Calculated properties

α-cristobalite SiO2(101) with a single-silanol surface concentration of 4.9 × 10¹⁴ cm⁻², reaction O-ZnCl* + H2O → O-Zn(OH)* + HCl (co-reactant's ligand exchange; following O-H* + ZnCl2 → O-ZnCl* + HCl; the grafted Zn is bonded to one O and one OH of the surface), cell area 1.63 nm² by transition-state theory on rev-vdW-DF2//r2SCAN+rVV10 (remark: r2SCAN+rVV10 missed its lab check on barriers; the products lie above the transition state) -> log10 of the rate constant of crossing the barrier in s⁻¹ (from the adsorbed state, 400 °C) 3.7
H/Si0.5Ge0.5(100)-(2×1) at a coverage of one H on each dimer atom, etch step (*Si)2Si(OH)2 + H2O(g) + H2O(g) → (*Si)Si(OH)3 + *SiH + H2O(g) (H2O breaking the Si-Si back bond, with a second H2O as the proton's relay; once the site has reacted with 1 H2O), Si site, nearest neighbors before the step: O 1.64 Å, O 1.65 Å, Si 2.36 Å, Si 2.36 Å, bond broken: 2.36 Å, cell area: 1.22 nm² by transition-state theory on rev-vdW-DF2//r2SCAN+rVV10 (remark: r2SCAN+rVV10 missed its lab check on barriers; one random arrangement of the alloy) -> log10 of the rate constant of crossing the barrier in s⁻¹ (from the adsorbed state, 25 °C) -13.2, log10 of the rate constant of crossing the barrier in s⁻¹ (from the adsorbed state, 250 °C) -2.8, log10 of the rate constant of crossing the barrier in s⁻¹ (from the adsorbed state, 600 °C) 2.6
dimerized Si(100)-(2×1) with one terminal Si-F bond per dimer atom, etch step (*Si)SnF3 → *SiF + SnF2(g) (SnF2 leaving; once the site has reacted with 2 F2; Sn in place of the reacting Si atom), cell area 1.18 nm² by transition-state theory on HSE06-D3(BJ)//r2SCAN+rVV10 (remark: r2SCAN+rVV10 missed its lab check on barriers) -> log10 of the rate constant of crossing the barrier in s⁻¹ (25 °C) -0.1, log10 of the rate constant of crossing the barrier in s⁻¹ (250 °C) 5.4, log10 of the rate constant of crossing the barrier in s⁻¹ (600 °C) 8.4
Ge(110), with one H on each top Ge atom, etch step (*Ge)(*GeH)GeF2 + HF(g) + HF(g) → (*GeH)GeF3 + *GeH + HF(g) (HF breaking the Ge-Ge back bond, with a second HF as the proton's relay; once the site has reacted with 1 HF), 1.36 nm² cell by transition-state theory on r2SCAN+rVV10 (remark: this method missed its lab check on barriers; a higher saddle may lie on the way; the relay never takes the proton) -> log10 of the rate constant of crossing the barrier in s⁻¹ (from the adsorbed state, 25 °C) -13.8, log10 of the rate constant of crossing the barrier in s⁻¹ (from the adsorbed state, 250 °C) -2.5, log10 of the rate constant of crossing the barrier in s⁻¹ (from the adsorbed state, 600 °C) 3.6